| Crystal | Symmetry | System | Theory | Remark | Result | measured |
|---|---|---|---|---|---|---|
| C2H6 adsorbed on bare TiN(100) | - | coverage 0.86 per nm², intact | rev-vdW-DF2 | the same calculation in r2SCAN+rVV10 missed its lab check | adsorption energy, defined as E(adsorbate/surface) − E(surface) − E(free adsorbate) -0.26 eV | - |
| α-Al₂O₃ | - | Mg hopping between interstitial positions, path: the lowest for long-range travel, charge +2 | HSE06 | not checked against measurements | barrier height for migration 2.69 eV; pressure derivative of the migration barrier, dE_m/dP 10.3 Å3; rate of change of the diffusion barrier with equibiaxial tensile strain in the (001) plane -28 meV/%; min. dE_m/dε over orientations (uniaxial stress ∥ [100], tensile ε > 0) -34 meV/%; largest (most positive) strain coefficient of the migration energy among orientations, under uniaxial tension along [100] 11 meV/% | - |
| CoSi | P2₁3, #198 | - | PBEsol on rescaled r²SCAN geometries | - | formation energy -0.7 eV atom⁻¹ | formation enthalpy = -24 kcal/mol, or -0.52 eV/atom (FeSi type) |
| InGaZnO₄ with an amorphous structure | - | O atom (neighbours Ga at 1.93 Å (which has 4 O), Zn at 2.01 Å (5 O), Zn at 2.06 Å (4 O), In at 2.23 Å (6 O); 3.59 Å from the defect) at an O vacancy (charge +2; the missing O was bonded to 1 In and 3 Zn; nearest metals Zn at 2.0 Å, In at 2.2 Å, Zn at 2.4 Å, Zn at 2.7 Å and Zn at 3.3 Å) | HSE06 on r²SCAN geometries | such values missed their lab check; a learned potential made the glass; includes a lasting rearrangement of the glass | ¹⁷O quadrupole coupling constant (C_Q) -2.70 MHz; ηQ 0.89 | - |
| Mo(110)/amorphous Al₂O₃/Mo(110) with an excess of 6.2 O atoms nm⁻² | - | model's 47 Mo atoms bonded to 14 Mo in the electrode in a stack | PBEsol on r²SCAN geometries | atoms' shifts narrowly missed their lab check; one small model of the interface; the stack has a lower, rebuilt form | mean initial-state Mo 3d binding energy shift relative to the electrode-interior average 0.00 eV; lowest Mo 3d binding energy shift without final-state screening, with zero at the mean line in the electrode interior -0.10 eV; Mo 3d ΔBE (initial state, max) vs. the electrode-interior average 0.08 eV | - |
| ZnO | - | substitutional Se impurity at the O site (SeO), neutral, averaged over directions | r²SCAN + T-matrix and Boltzmann transport | this method missed its lab check | κL at 300 K with 1 × 10¹⁷ defects/cm³ 48.0 W/(m K); κL at 300 K with 1 × 10¹⁸ defects/cm³ 47.6 W/(m K); phononic thermal conductivity at 300 K with 1 × 10¹⁹ defects per cubic centimetre 44.1 W/(m K); lattice thermal conductivity (LTC) with 1 × 10^20 defects/cm^3 at T = 300 K 31.5 W/(m K); lattice thermal conductivity at 300 K for a defect concentration of 1 × 10²¹ cm⁻³ 14.6 W/(m K) | - |
| Sc:AlN (layered hexagonal, held planar, 50 cat.% Sc, full dopant columns along [0001]) | - | stress-free, Al24Sc24N48 cell | r²SCAN+rVV10 | - | volume per cation 23.06 Å3; c/a ratio 1.256 | - |
| AlN | P6₃mc, #186 | ordered alloy with Cd substituting for 1 of 8 Al atoms, wurtzite structure, neutral Al7CdN8 cell of symmetry P3m1, in tension along [0001], other stresses relaxed | r2SCAN | - | σ_true (tension, ε = 13.8%) 33.6 GPa | - |
| hexafluorobutadiene adsorbed on bare Ti(0001) | - | coverage 0.84 per nm², intact | r²SCAN+rVV10 | this method missed its lab check; the slab's magnetism is unchecked; the slab's magnetism is probably much exaggerated; at best metastable, as a reacted form is lower in r2SCAN+rVV10 | adsorption energy, defined as E(adsorbate/surface) − E(surface) − E(free adsorbate) -0.50 eV | - |
| the gas-phase dissociative ionization e⁻ + CHClBr → CClBr + H⁺ + 2 e⁻ | - | - | B2GP-PLYP-D3(BJ)//ωB97X-D3(BJ) | not checked against measurements | thermochemical onset at 0 K 17.29 eV | - |
| monoclinic Ga₂O₃ | - | Li–N complex (LiGa–NO), in its lowest form at each charge | r2SCAN | not checked against measurements | relaxation volume of the defect with charge +2, electron chemical potential at the VBM 3.7 Å3; defect relaxation volume in charge state +2 at EF = E_CBM 18.2 Å3 | - |
| Si-N bond breaking by aqueous N(CH₃)₄⁺/OH⁻ etchant in the Si nitride model cluster Si(NH₂)₂F-NHSiH₃ | - | 3 further explicit waters, etchant at 1 mol/L, its parts already together, associative path | ωB97M-V/SMD//B3LYP-D4 | this method missed its lab check; probably overstates the barrier, as another protonated group would leave first; ωB97M-V's Si-N barriers are far below those from measured etch rates | largest free energy barrier at 25 °C measured from the reactants or any preceding on- or off-pathway minimum 51.5 kJ/mol; log10 k (Eyring, per bond, k in s⁻¹, 25 °C, 1 M preassociated etchant) 3.8 | - |
| the reaction Ti(C6H6)* → Ti* + C6H6* on Al-terminated γ-TiAl(110) | - | - | optB88-vdW//rev-vdW-DF2 | the same calculation in rev-vdW-DF2 missed its lab check | energy barrier for the surface reaction from the adsorbed initial state 2.25 eV | - |
| bare tungsten(110) | - | bis(cyclopentadienyl)dimethylhafnium adsorbed on a full inhibitor layer of acetic acid (bound by AcOH → C2H3O2* + ½ H2; 7.4 per nm²), less one molecule per cell,, 1.48 nm² cell | rev-vdW-DF2//r²SCAN+rVV10 | not checked against measurements | energy of molecular adsorption, with negative values meaning bound -0.40 eV | - |
| O in place of one Rh atom 3.7 Å below the Rh(100) surface | - | O relaxes off the site | BEEF-vdW on rescaled rev-vdW-DF2 geometries | the same calculation in rev-vdW-DF2 missed its lab check on pure metals | E_f(O_Rh) referenced to H₂O(g) − H₂(g) and solid Rh 3.72 eV | - |
| dissociative electron attachment to gas-phase InFCl yielding Cl⁻ and InF | - | - | r²SCAN-D4//ωB97X-D3(BJ) | not checked against measurements | thermochemical onset at 0 K -1.64 eV | - |